DFT results

ScTlS₂ (P6₃/mmc, #194) (gap: own, wavelength: 193, period: 100, width: 30, height: 150) was studied in Meep, on r²SCAN, where its WGP ER (λ = 193 nm) equals 15.3 dB and its WGP transmittance at 193 nm equals 28 %.

Within Boltzmann equation in r²SCAN, MoYN₃ (C2/c, #15) is found to have a fraction of the phonon thermal conductivity carried by interband tunneling at 300 K (r2SCAN BTE) of 6.30 %, a ratio of maximum to minimum directional lattice thermal conductivity at 300 K from the Boltzmann transport equation with the r2SCAN functional of 2.05, a κ_lat along the lowest-conductivity axis (T = 300 K, BTE, r²SCAN) of 4.20 W/m-K, a mean phonon Γ/ω at 300 K (r2SCAN BTE) of 1.85 % and an isotropic average of the lattice thermal conductivity at 300 K at the r2SCAN level of 6 W/m-K.

Within r²SCAN+rVV10, with independent particles, La₂H₃O (Pn3̄m, #224) is found to have a film k at 193 nm of 1.06 and an index of refraction of the film at 193 nm of 1.85.

Within r²SCAN, AlZr₄N₂ (Cmcm, #63) is found to have an electrical resistivity at 300 K of 41 micro-ohm cm.

Within r²SCAN, MgBaTe₂ (Pnma, #62) is found to have a magnetization M of 0.0 Bohr magnetons per atom.

monoclinic V₂O₃ was studied in r²SCAN+U, where its magnetization M equals 0.0 Bohr magnetons per atom.

Within r²SCAN, the (103) face of tetragonal Ru₂Ge₃ (remark: may be polar) is found to have a specific surface energy of 1.8 J/m².

BaRuB (P4/nmm) was studied in DFT-LDA, where its magnetization M equals 0.0 Bohr magnetons per atom.

Sr2ScTaO6 (P21/c) was studied in HSE, where its computed Eg equals 5.1 eV.

SnNiSc (P6̄2m, #189) (gap: HSE06, wavelength: 365, period: 100, width: 30, height: 150) was studied in an index that was given by hand (remark: with an index that was given by hand), where its WGP ER (λ = 365 nm) equals 36.6 dB, its WGP transmittance at 365 nm equals 64 %, its index of refraction of the film at 365 nm equals 3.12 and its film k at 365 nm equals 2.60.

Mo₆NaSe₈ (R3̄, #148) was studied in G₀W₀@r²SCAN, where its G0W0/r2SCAN relative band narrowing at EF equals 1 %, its G0W0 occupied bandwidth (r2SCAN starting point) equals 5.69 eV and its quasiparticle residue ZF at the Fermi surface in G₀W₀ starting from r2SCAN equals 0.655.

The (112) face of NiFe₃ (Cmmm, #65) was studied in r²SCAN, where its specific surface energy equals 2.4 J/m².

Within r²SCAN, of the electrons alone, at long wavelengths, Sc₂SrO₄ (Cmcm, #63) is found to have a birefringence of 0.045 and a refr. index of 2.050.

HfIrCu (Cmcm) was studied in r²SCAN, where its ΔEf equals -0.7 eV atom⁻¹.

CoTi2Se4 (C2/m) was studied in r²SCAN, where its cell volume per atom equals 19 Å3/atom.

Within r²SCAN+rVV10, CaScSbTe (P63mc) is found to have a mass per unit volume of 4.83 g/cm³, a decomposition energy ΔEd (compound minus competing phases) of 99 meV per atom and a cohesion energy of 4.36 eV atom⁻¹.